Calculated properties

## cubic Sc6Al2O [Fm-3m, cubic]
PET-OMat-S (machine-learned potential) results
isotropic aggregate VP: 6.606 km s⁻¹
transverse acoustic velocity vT in polycrystalline form: 3.861 km s⁻¹
Debye temperature ΘD from the average sound velocity: 475.6 K

## orthorhombic Ti2Co7 [Fmmm, orthorhombic]
GGA-PBEsol results
isotropic aggregate VP: 6.139 km s⁻¹
transverse acoustic velocity vT in polycrystalline form: 2.972 km s⁻¹
Debye temperature ΘD from the average sound velocity: 441.3 K

## cubic Y2AuZn [Fm-3m, cubic]
PET-MAD-S 1.6 (machine-learned potential) results
isotropic aggregate VP: 3.784 km s⁻¹
transverse acoustic velocity vT in polycrystalline form: 1.946 km s⁻¹
Debye temperature ΘD from the average sound velocity: 228.8 K

## tetragonal GaMnIr2 [P4/mmm, tetragonal]
GGA-PBEsol results
isotropic aggregate VP: 4.905 km s⁻¹
transverse acoustic velocity vT in polycrystalline form: 2.374 km s⁻¹
Debye temperature ΘD from the average sound velocity: 332.9 K

## cubic CrMn2Pd [Fm-3m, cubic]
r²SCAN results
remark: doubtful: the cell is unstable against strain in DFT
isotropic aggregate VP: 4.789 km s⁻¹
transverse acoustic velocity vT in polycrystalline form: 2.361 km s⁻¹
Debye temperature ΘD from the average sound velocity: 316.1 K

## orthorhombic Pd5Ni7 [Cmmm, orthorhombic], in the unit cell of Co5Ni7
r²SCAN results
isotropic aggregate VP: 7.018 km s⁻¹
transverse acoustic velocity vT in polycrystalline form: 3.222 km s⁻¹
Debye temperature ΘD from the average sound velocity: 492.3 K

## cubic Ti3ZrO [Pm-3m, cubic]
MACE-MPA-0 (machine-learned potential) results
isotropic aggregate VP: 5.951 km s⁻¹
transverse acoustic velocity vT in polycrystalline form: 2.922 km s⁻¹
Debye temperature ΘD from the average sound velocity: 393.9 K

## V2Fe [I4/mmm], on the lattice of V2Ru
r²SCAN results
remark: doubtful
isotropic aggregate VP: 6.237 km s⁻¹
transverse acoustic velocity vT in polycrystalline form: 3.736 km s⁻¹
Debye temperature ΘD from the average sound velocity: 520.7 K

## AgAl7 [Fm-3m]
EAM (force field) results
isotropic aggregate VP: 5.782 km s⁻¹
transverse acoustic velocity vT in polycrystalline form: 2.684 km s⁻¹
Debye temperature ΘD from the average sound velocity: 352.4 K

## NpO2 [Fm-3m]
r²SCAN results
remark: doubtful
isotropic aggregate VP: 5.224 km s⁻¹
transverse acoustic velocity vT in polycrystalline form: 2.488 km s⁻¹
Debye temperature ΘD from the average sound velocity: 351.4 K

## cubic AgMnF3 [Pm-3m, cubic]
PET-OMat-S (machine-learned potential) results
isotropic aggregate VP: 4.404 km s⁻¹
transverse acoustic velocity vT in polycrystalline form: 1.921 km s⁻¹
Debye temperature ΘD from the average sound velocity: 263.0 K

## orthorhombic MnFe2Pb3 [Cmmm, orthorhombic]
r²SCAN results
isotropic aggregate VP: 3.252 km s⁻¹
transverse acoustic velocity vT in polycrystalline form: 1.795 km s⁻¹
Debye temperature ΘD from the average sound velocity: 214.8 K